Calculated properties

2H-aluminum nitride, pair made of Zn substituting for Al and a vacant N site, Q = +1, S = 1/2, point group ~Cs / r2SCAN on HSE06 geometries / total spin population on the Al atoms 0.58 electrons / total spin population on the N atoms 0.30 electrons / total spin population on the Zn atoms 0.12 electrons
gaseous ZrCpBr3, name: tribromo(cyclopentadienyl)zirconium / G0W0@ωB97X-D3(BJ)//ωB97X-D3(BJ) (remark: not checked against measurements) / ionisation energy of occupied level 13, counted from the highest, degenerate levels grouped 23.3 eV / ionisation energy of occupied level 14, counted from the highest, degenerate levels grouped 23.6 eV / ionisation energy of occupied level 15, counted from the highest, degenerate levels grouped 28.0 eV / ionisation energy of occupied level 16, counted from the highest, degenerate levels grouped 37.8 eV